{"formula": "Ti8Ge15RuO48", "sg": "P1", "case": "(100) surface", "xc": "r2SCAN", "E_surf [J m⁻²]": 0.68}
{"formula": "Ge2As2O7", "sg": "P-1", "xc": "r2SCAN", "calculated bandgap [eV]": 4.28}